Calculated properties

Crystal  System  Functional  Remark  Result
initially bare Cu(110), after adsorbing 1.4 Br per nm²  reaction HBr(g) → Br(surface) + 1/2 H2(g), 0.72 nm² cell  RPBE//r²SCAN+rVV10  r2SCAN+rVV10 missed its lab check  mean reaction energy (from zero up to this coverage) -1.15 eV
hydroxyl-terminated α-Al2O3(0001) (15.3 μ-OH/nm²)  band of the bend of OH bonded to two Al (the 2nd highest in wavenumber of 3 such; one mode per cell) at the reacting site before the step O-H* + Hf(MeCp)2Me(OMe) → O-Hf(MeCp)2(OMe)* + CH4, cell area 1.4 nm²  rev-vdW-DF2  such values missed their lab check in r2SCAN+rVV10; less sure, as it couples to atoms that were held  harmonic wavenumber 791 cm-1
hexagonal wurtzite GaN with compensating cation and N vacancies at sublattice site fractions of 4.17% and 4.17% respectively  relaxed lattice, Ga46N46 simulation cell  r²SCAN  -  static permittivity perpendicular to c (at fixed strain) 9.68; static permittivity along c (at fixed strain) 11.85
amorphous In-Zn oxide (In:Zn = 1:3)  O atom (bonded to 3 In and 1 Zn; 3.74 Å from the defect) at an O vacancy holding one H (charge +1; as H on metal; the missing O was bonded to 3 In and 1 Zn; nearest metals Zn at 2.0 Å, In at 2.1 Å, In at 2.2 Å, In at 2.7 Å and Zn at 2.8 Å)  LAK on r²SCAN geometries  such values missed their lab check; a learned potential made the glass  quadrupole coupling C_Q of ¹⁷O -1.48 MHz
NH2- and NH-covered beta-phase Si3N4(0001) (6.0 and 6.0 per nm², respectively)  Si atom (in Cl4H2NSi2; bonded to 3 Cl and Si) of the adsorbed product of the step N-Si(SiCl3)Cl2* + NH3 → N-Si(SiCl3)Cl(NH2)* + HCl (earlier: Si2Cl6 binds at N-H and loses Cl as HCl; SiCl3 = trichlorosilyl), adsorbate coverage of 0.67 per nm²  PBEsol ΔSCF on r²SCAN+rVV10 geometries  not checked against measurements; the product may have lower forms  core-level Si 2p3/2 binding-energy shift (relative to Si bonded to 3 Cl and Si in gaseous Si2Cl6) -2.25 eV
amorphous InGaZnO4 (cooled at 270 K/ps)  Ga atom (neighbours O at 1.83, 1.87, 1.89 and 1.91 Å; nearest metal In at 2.79 Å; 3.52 Å from the defect) at interstitial H (charge +1; as a hydroxyl; nearest metals In at 2.7 Å, Zn at 2.8 Å, In at 2.8 Å, In at 3.1 Å and In at 3.1 Å)  LAK ΔSCF on r²SCAN geometries  not checked against measurements; a learned potential made the glass; includes a lasting rearrangement of the glass; without the cell's charged background, about 0.2 eV higher per unit of positive charge  core-level Ga 2p binding-energy shift (relative to its element's mean in the defect-free film) 0.62 eV
Ga-Zn-O in the amorphous phase (Ga:Zn at. ratio 1:5)  metal with the most spin at an O vacancy (charge +1)  HSE06 on r²SCAN geometries  not checked against measurements; a learned potential made the glass; the isotropic part lacks core polarization; such forms are almost never the stable ones; some sites may ionize in a larger cell  isotropic ⁶⁷Zn hyperfine coupling (mean over 14 sites where that is Zn) 303 MHz; isotropic ⁶⁷Zn hyperfine coupling (lowest of 14 sites where that is Zn) 150 MHz; isotropic ⁶⁷Zn hyperfine coupling (highest of 14 sites where that is Zn) 547 MHz; scatter (1σ) of the isotropic ⁶⁷Zn hyperfine coupling (over 14 sites where that is Zn) 113 MHz
gaseous HfCl3(SMe)  name: trichloro(methanethiolato)hafnium  binary-encounter-Bethe (BEB) theory on Hartree-Fock orbitals with an ωB97M-V threshold  not checked against measurements; Hartree-Fock's electronic state may differ from DFT's  total electron-impact ionization cross section at 70 eV 18.5 Å²; total electron-impact ionization cross section at 100 eV 17.8 Å²; total electron-impact ionization cross section at 200 eV 13.8 Å²; total electron-impact ionization cross section at 500 eV 7.98 Å²; total electron-impact ionization cross section at 1000 eV 4.80 Å²